DFT results

When the loss of one H atom from adsorbed CH3CH2OH to the Rh(111) surface, leaving CH3CH2O* and H*, at a CH2CHCH2 precoverage of 3.0 per nm² (cell cross-section 1.01 nm^2) is calculated with harmonic transition-state theory on RPBE//rev-vdW-DF2 (remark: the reactant is unbound in this method, so this means little), the log10 of the forward rate constant in s⁻¹ (200 °C) is 3.3, the log10 of the forward rate constant in s⁻¹ (300 °C) is 4.8 and the log10 of the forward rate constant in s⁻¹ (400 °C) is 5.9.

We ran harmonic transition-state theory on rev-vdW-DF2 on the reaction Ru(cymene)(tmm)* → Ru(CH2C(CH)CH2)(cymene)* + H* on Ru(0001) precovered with 3.8 NH per nm² (1.59 nm² cell, cymene: p-cymene, tmm: trimethylenemethane) (remark: this method missed its lab check on clean surfaces' barriers; may be too fast, as any rise to the separated fragments isn't counted) and found that its log10 of the forward rate constant in s⁻¹ (200 °C) is 9.3, its log10 of the forward rate constant in s⁻¹ (300 °C) is 10.1 and its log10 of the forward rate constant in s⁻¹ (400 °C) is 10.6.